Computed values

ωB97X-D3(BJ) run on gaseous HfF3(NH3), name: amminetrifluorohafnium finished: shortest Hf–F bond length (central atom to ligand) = 1.923 Å, maximum centre-to-ligand Hf–F distance = 1.941 Å, distance between Hf and N = 2.399 Å, smallest F–Hf–F bond angle = 108 degrees, widest angle at hafnium between two Hf–F bonds = 133 degrees, smallest ∠(F–Hf–N) = 79 degrees
ωB97X-D3(BJ) run on gaseous HfF4(SMe2)⁻, doublet, in loosely held pieces, anion of: (dimethyl sulfide)tetrafluorohafnium finished: distance between the closest pair of hafnium and fluorine atoms = 1.946 Å, distance between Hf and S = 2.520 Å